Simulation summary

La2ScAu3Ge4 (P-4m2) was studied in r²SCAN, where its density of states at the Fermi level with spin-orbit coupling equals 0.21 per eV per atom.
Within r²SCAN, CaMnSb3 (Pbcm) is found to have a density of states at the Fermi level with spin-orbit coupling of 0.24 per eV per atom.
Ni2TaIn (Fm-3m) was studied in r²SCAN, where its density of states at the Fermi level with spin-orbit coupling equals 0.51 per eV per atom.
BaYbAgS3 (C2/m) was studied in r²SCAN, where its density of states at the Fermi level with spin-orbit coupling equals 0.82 per eV per atom.
UZrRh6 (P4/mmm) was studied in r²SCAN, where its density of states at the Fermi level with spin-orbit coupling equals 0.67 per eV per atom.
V2PtN (P63/mmc) was studied in r²SCAN, where its density of states at the Fermi level with spin-orbit coupling equals 0.63 per eV per atom and its E_coh with spin-orbit coupling equals 5.74 eV per atom.
Nb5Mo4Au (P4/mmm) was studied in r²SCAN, where its density of states at the Fermi level with spin-orbit coupling equals 0.88 per eV per atom.
YIr2Al9 (I41/amd) was studied in r²SCAN, where its density of states at the Fermi level with spin-orbit coupling equals 0.36 per eV per atom and its E_coh with spin-orbit coupling equals 4.69 eV per atom.
Within r²SCAN, La2Pd4Ga3Bi (P-4m2) is found to have a density of states at the Fermi level with spin-orbit coupling of 0.55 per eV per atom.
MnRhCuSn (F-43m) was studied in r²SCAN, where its density of states at the Fermi level with spin-orbit coupling equals 0.44 per eV per atom.
Hf4Ni15Sn (P4/mmm) was studied in r²SCAN, where its density of states at the Fermi level with spin-orbit coupling equals 0.10 per eV per atom.
Within r²SCAN, RuPd2Pt8 (C2/m) is found to have a density of states at the Fermi level with spin-orbit coupling of 1.29 per eV per atom.
Ni3Pt (I4/mmm) was studied in r²SCAN, where its density of states at the Fermi level with spin-orbit coupling equals 1.26 per eV per atom and its E_coh with spin-orbit coupling equals 4.80 eV per atom.
Rb2CdUTe4 (P2/m) was studied in r2SCAN+rVV10, where its density of states at the Fermi level with spin-orbit coupling equals 0.31 per eV per atom.
Y4NpN5 (I4/m) was studied in r²SCAN, where its density of states at the Fermi level with spin-orbit coupling equals 0.22 per eV per atom.
Zr6TiBi2 (P-62m) was studied in r²SCAN, where its density of states at the Fermi level with spin-orbit coupling equals 0.54 per eV per atom.
Within r²SCAN, MoPd5Au2 (I4/mmm) is found to have a density of states at the Fermi level with spin-orbit coupling of 0.65 per eV per atom.
BaPdPtGa5 (Imm2) was studied in r²SCAN, where its density of states at the Fermi level with spin-orbit coupling equals 0.28 per eV per atom.
Within r2SCAN+U, CuRhTeO6 (C2/c) is found to have a density of states at the Fermi level with spin-orbit coupling of 0.34 per eV per atom.
Ba7AgAu4 (Cm) was studied in r²SCAN, where its density of states at the Fermi level with spin-orbit coupling equals 0.67 per eV per atom.
Within r2SCAN+rVV10, La4SbAs2Te (P2/m) is found to have a density of states at the Fermi level with spin-orbit coupling of 0.29 per eV per atom.
Within r2SCAN+rVV10, Ba4Pt2Cl (R-3m) is found to have a density of states at the Fermi level with spin-orbit coupling of 0.46 per eV per atom.
Within r²SCAN, Sc2CoIr (P4/mmm) is found to have a density of states at the Fermi level with spin-orbit coupling of 0.24 per eV per atom and an E_coh with spin-orbit coupling of 5.50 eV per atom.
Within r2SCAN+rVV10, Sr8PtBi5 (I-4) is found to have a density of states at the Fermi level with spin-orbit coupling of 0.42 per eV per atom.